{"formula": "clean (111) surface of aluminum", "case": "Ge atom (in GeH3; bonded to 3 H, and to Al of the surface) of the adsorbed product of the step GeH4 → GeH3* + H*, 0.91 nm⁻² coverage", "xc": "PBEsol ΔSCF on r2SCAN+rVV10 geometries", "remark": "its lab check passed, but had no case like this; a 3p hole stands in for the 3d one; the product may have lower forms", "Ge 3d5/2 BE (vs. EF, one-point calibration to experiment) [eV]": 29.20}
{"formula": "adsorbate-free Ge(100) with buckled Ge-Ge dimers in a p(2×2) arrangement", "case": "surface Ge atom (bonded to H and 3 Ge; 0.4 Å below the adsorbate-free surface's top heavy atom) beside the adsorbed product of the step NH3 → NH2* + H* (NH3 dissociates at a bond to H), 0.78 nm⁻² coverage", "xc": "HSE06 ΔSCF on r2SCAN+rVV10 geometries", "remark": "a 3p hole stands in for the 3d one; the product may have lower forms", "Ge 3d5/2 BE (vs. E_vac of the adsorbate-free surface, one-point calibration to experiment) [eV]": 33.98, "Ge 3d5/2 binding energy shift relative to the substrate peak [eV]": 0.16}